DFT results

Within HSE, InNbO3 [R-3] is found to have a magnetic moment per atom of 0.0 Bohr magnetons per atom.